Computed values

We ran SevenNet-l3i5+D3(BJ) (machine-learned potential) on Zr₂FeSe₂S₂ [Cm] (-1% biaxial strain in the (001) plane) and found that its E(ε) − E(0) is 1.637 meV atom⁻¹ and its mean in-plane stress σ∥ (positive = tensile) is -1.317 GPa. We ran PBEsol on Al3PAs2 [P3m1] (-1.2% biaxial strain in the (0001) plane) and found that its E(ε) − E(0) is 3.487 meV atom⁻¹ and its mean in-plane stress σ∥ (positive = tensile) is -2.083 GPa. When tetragonal BaTiO3 [P4mm] (-0.75% biaxial strain in the (001) plane) is calculated with PBE, the E(ε) − E(0) is 1.033 meV atom⁻¹ and the mean in-plane stress σ∥ (positive = tensile) is -1.624 GPa. When Co3NiSi4 [R3] (+3% uniaxial strain along [1-100], other dimensions held) is calculated with PBE (remark: doubtful), the E(ε) − E(0) is 10.02 meV atom⁻¹. We ran PET-OMat-S (machine-learned potential) on Tl2AgTiF6 [Fm-3m] (+1.5% biaxial strain in the (001) plane) and found that its E(ε) − E(0) is 1.073 meV atom⁻¹ and its mean in-plane stress σ∥ (positive = tensile) is 0.607 GPa. When Ge₃Si₇ [R3m] (-0.8% biaxial strain in the (010) plane) is calculated with PBEsol, the E(ε) − E(0) is 1.644 meV atom⁻¹ and the mean in-plane stress σ∥ (positive = tensile) is -1.565 GPa. When LuCoMnO₄ [R3m] (-3% biaxial strain in the (0001) plane) is calculated with PBE (remark: doubtful), the E(ε) − E(0) is 17.14 meV atom⁻¹. When pyrite-type tin dioxide (+2% biaxial strain in the (111) plane) is calculated with rigid-ion Morse (force field), the E(ε) − E(0) is 11.05 meV atom⁻¹ and the mean in-plane stress σ∥ (positive = tensile) is 7.655 GPa. When Sn₂SiGeO₈ [P1] (+0.8% biaxial strain in the (010) plane) is calculated with PBEsol, the E(ε) − E(0) is 0.325 meV atom⁻¹ and the mean in-plane stress σ∥ (positive = tensile) is 0.366 GPa. We ran MS2 on Cs₂AlGaS₄ [C2] (+2.4% biaxial strain in the (001) plane) and found that its E(ε) − E(0) is 1.784 meV atom⁻¹ and its mean in-plane stress σ∥ (positive = tensile) is 0.579 GPa. We ran PBE on TlSe-type InGaSe2 [I4/mcm] (-3% biaxial strain in the (100) plane) and found that its E(ε) − E(0) is 10.21 meV atom⁻¹ and its mean in-plane stress σ∥ (positive = tensile) is -2.015 GPa. When Co2Ni3Cu2 [Cm] (-1.6% uniaxial strain along [001]) is calculated with EAM (force field), the E(ε) − E(0) is 1.203 meV atom⁻¹ and the stress along the uniaxial loading direction (positive for tension) is -2.117 GPa. When BaMnSb₂ [I4/mmm] (-1.2% biaxial strain in the (001) plane) is calculated with MACE-MPA-0 (machine-learned potential) (remark: not the ground state), the E(ε) − E(0) is 1.753 meV atom⁻¹ and the mean in-plane stress σ∥ (positive = tensile) is -0.770 GPa. We ran PET-OMat-S (machine-learned potential) on TaNbN₂ [Pmm2] (-1% biaxial strain in the (010) plane) and found that its E(ε) − E(0) is 5.062 meV atom⁻¹ and its mean in-plane stress σ∥ (positive = tensile) is -7.619 GPa. When Ga₂AlAs₃ [Cm] (-1.5% uniaxial strain along [100]) is calculated with GFN1-xTB (tight binding), the E(ε) − E(0) is 1.294 meV atom⁻¹ and the stress along the uniaxial loading direction (positive for tension) is -1.182 GPa. We ran EAM (force field) on W₃Re [Immm] (+0.8% uniaxial strain along [010]) and found that its E(ε) − E(0) is 1.193 meV atom⁻¹ and its stress along the uniaxial loading direction (positive for tension) is 3.185 GPa.